Simulation summary

Within hybrid DFT (HSE06), a defect pair of an oxygen monovacancy and an oxygen monovacancy in alpha-Al2O3 (M_tot = 1 μ_B at q = -1, M_tot = 0 μ_B at q = -2) is found to have a mass-weighted structural difference ΔQ = (Σ m_i ΔR_i²)^½ between charge states -1 and -2 of 1.98 amu^½ Å and a largest shift in atomic position between the relaxed -1 and -2 charge states of 0.23 Å. Sodium on a lattice site in cubic diamond (C) (total magnetization (μB): 0 for q = +1, 1 for q = 0, metastable minimum for q = 0) was studied in DD-r2SCAN (remark: the spin is unsure; may be a broken-symmetry spin state), where its mass-weighted structural difference ΔQ = (Σ m_i ΔR_i²)^½ between charge states +1 and 0 equals 1.53 amu^½ Å and its largest shift in atomic position between the relaxed +1 and 0 charge states equals 0.27 Å. Within DD-r2SCAN, the oxygen self-interstitial in MgO [Fm-3m] (M_tot = 0 μ_B at q = 0, M_tot = 1 μ_B at q = -1) (remark: one charge is never the lowest (negative U)) is found to have a mass-weighted structural difference ΔQ = (Σ m_i ΔR_i²)^½ between charge states 0 and -1 of 1.92 amu^½ Å and a largest shift in atomic position between the relaxed 0 and -1 charge states of 0.24 Å. A defect pair of carbon replacing arsenic and a gallium monovacancy in zinc-blende GaAs [F-43m] (M_tot = 2 μ_B at q = -2, M_tot = 1 μ_B at q = -3) was studied in HISS (remark: the pair isn't bound at some charges), where its mass-weighted structural difference ΔQ = (Σ m_i ΔR_i²)^½ between charge states -2 and -3 equals 3.98 amu^½ Å and its largest shift in atomic position between the relaxed -2 and -3 charge states equals 0.32 Å. Within HISS, cobalt replacing tin in rutile SnO2 (total magnetization (μB): 3 for q = 0, 4 for q = -1, metastable minimum for q = 0) is found to have a mass-weighted structural difference ΔQ = (Σ m_i ΔR_i²)^½ between charge states 0 and -1 of 1.63 amu^½ Å and a largest shift in atomic position between the relaxed 0 and -1 charge states of 0.13 Å. Within hybrid DFT (HSE06), an O vacancy near the interface of GeO2 on Ge(111) (2.3 Å into the amorphous GeO2 from interface 1, at a site bonded to 2 Ge) (remark: one site in one model; one charge is only metastable; the carrier is trapped on other atoms nearby; this method missed its lab check; includes rebonding) is found to have a mass-weighted atomic displacement on charge capture or emission, ΔQ (0/-2) of 20.3 amu^½ Å. Within DD-r2SCAN, gold replacing titanium in rutile (TiO2) (spin moment 1 μB at q = 0, 0 μB at q = -1, metastable structure at q = 0 and -1) (remark: one charge is never the lowest (negative U); depends on the cell's size; a lower state was found) is found to have a mass-weighted structural difference ΔQ = (Σ m_i ΔR_i²)^½ between charge states 0 and -1 of 2.34 amu^½ Å and a largest shift in atomic position between the relaxed 0 and -1 charge states of 0.25 Å. Within hybrid DFT (HSE06), B interstitial near the SiO2/Si3N4 interface (1.1 Å into the amorphous Si3N4 from interface 2, bonded to 1 N + 2 O at charge +3, bonded to 1 N + 1 O + 1 Si at charge -1) (remark: one site in one model; includes a wider rearrangement of the stack; not converged with the cell's size; this method missed its lab check; includes rebonding) is found to have a mass-weighted atomic displacement on charge capture or emission, ΔQ (+1/-1) of 10.2 amu^½ Å. extra F atom at an interstitial site near the amorphous Al2O3/amorphous InGaZn4O7 interface (distance to interface 1 = 0.1 Å, in a-Al2O3, local coordination 1 Al + 1 Zn at q = +1, 2 Al at q = -1) was studied in hybrid DFT (HSE06) (remark: one site in one model; the glass itself may hold the carrier; includes a wider rearrangement of the stack; involves a charge at which the stack's own anions bond to each other; the defect moves or rebonds away from this site; not converged with the cell's size; this method missed its lab check; includes rebonding), where its mass-weighted atomic displacement on charge capture or emission, ΔQ (+1/-1) equals 12.5 amu^½ Å. A defect pair of silicon replacing hafnium and silicon replacing hafnium in m-HfO2 (M_tot = 0 μ_B at q = 0, M_tot = 1 μ_B at q = -1) was studied in HISS (remark: one charge is never the lowest (negative U)), where its mass-weighted structural difference ΔQ = (Σ m_i ΔR_i²)^½ between charge states 0 and -1 equals 6.59 amu^½ Å and its largest shift in atomic position between the relaxed 0 and -1 charge states equals 0.81 Å. A defect pair of carbon replacing oxygen and an oxygen monovacancy in alpha-quartz SiO2 (M_tot = 1 μ_B at q = -1, M_tot = 0 μ_B at q = -2) was studied in hybrid DFT (HSE06), where its mass-weighted structural difference ΔQ = (Σ m_i ΔR_i²)^½ between charge states -1 and -2 equals 2.18 amu^½ Å and its largest shift in atomic position between the relaxed -1 and -2 charge states equals 0.30 Å. A defect pair of magnesium replacing hafnium and hydrogen in an interstitial position in ordered Hf0.5Zr0.5O2 [Pc] (M_tot = 0 μ_B at q = +1, M_tot = 1 μ_B at q = 0) was studied in hybrid DFT (HSE06) (remark: one charge is never the lowest (negative U)), where its mass-weighted structural difference ΔQ = (Σ m_i ΔR_i²)^½ between charge states +1 and 0 equals 5.67 amu^½ Å and its largest shift in atomic position between the relaxed +1 and 0 charge states equals 0.97 Å. Within DFT (r2SCAN), Ag on Si's site in 3C-SiC [F-43m] (net spin 2 μB at charge +1 and 3 μB at charge 0) is found to have a mass-weighted structural difference ΔQ = (Σ m_i ΔR_i²)^½ between charge states +1 and 0 of 0.46 amu^½ Å and a largest shift in atomic position between the relaxed +1 and 0 charge states of 0.03 Å. Within hybrid DFT (HSE06), interstitial oxygen close to the interface of SiO2 with the (11-20) face of 4H-SiC (7.4 Å from interface 2 inside 4H-SiC, 1 C + 2 Si bonds in charge state +2, 4 Si bonds in charge state -2) (remark: one site in one model; its depth differs with its charge; this method missed its lab check; includes rebonding) is found to have a mass-weighted atomic displacement on charge capture or emission, ΔQ (0/-2) of 12.8 amu^½ Å. Chromium replacing gallium in cubic GaSb (M_tot = 3 μ_B at q = 0, M_tot = 4 μ_B at q = -1) was studied in DD-r2SCAN (remark: may be a broken-symmetry spin state), where its mass-weighted structural difference ΔQ = (Σ m_i ΔR_i²)^½ between charge states 0 and -1 equals 2.81 amu^½ Å and its largest shift in atomic position between the relaxed 0 and -1 charge states equals 0.10 Å. an H interstitial defect near the Al2O3–Al0.25Ga0.75N(0001) interface (4.6 Å inside the amorphous Al2O3 from interface 2, where it meets the N face (000-1) of Al0.25Ga0.75N, charge +1 geometry bonded to 1 O, charge -1 geometry bonded to 1 Al) was studied in hybrid DFT (HSE06) (remark: one site in one model; its depth differs with its charge; this method missed its lab check; includes rebonding), where its mass-weighted atomic displacement on charge capture or emission, ΔQ (+1/-1) equals 5.3 amu^½ Å.